Simulation summary

Ni3GaAlSi4 (space group Imm2) | DFT-r2SCAN | net magnetic moment: 0.00 μB/atom
Cu3NbO4 (space group I23) | r2SCAN+U | net magnetic moment: 0.00 μB/atom
BaSrCa5Bi2SiO6 (space group Cmcm, No. 63) | DFT-PBEsol | net magnetic moment: 0.00 μB/atom
Ni4Zn3Pb (space group P4/nmm, No. 129) | DFT-r2SCAN | net magnetic moment: 0.00 μB/atom